Task: estimate the r2SCAN meta-GGA result for cesium rhodium sulfide (CsRhS2) [R-3m].
Answer: static dielectric constant 12.0

Q: What does r2SCAN meta-GGA give for KHoTi2O6 [Pmn21]?
A: The static dielectric constant is 162.9.

Task: estimate the r2SCAN meta-GGA result for potassium palladium sulfide (KPd2S3) [R-3m].
Answer: static dielectric constant 12.3

Q: What does r2SCAN meta-GGA give for Y2PtSe2 [P-3m1]?
A: The static dielectric constant is 16.3.

Q: What does r²SCAN+rVV10 give for KLiSiF6 [F-43m]?
A: The static dielectric constant is 5.9.

Task: estimate the r2SCAN meta-GGA result for strontium lanthanum tantalum nitride (SrLa2Ta2N6) [I4/mmm].
Answer: static dielectric constant 64.3

Task: estimate the r²SCAN+D4 result for zirconium nitride fluoride [R-3m].
Answer: static dielectric constant 21.1

Task: estimate the DFT (PBEsol) result for KBF4 [I-42m].
Answer: static dielectric constant 4.4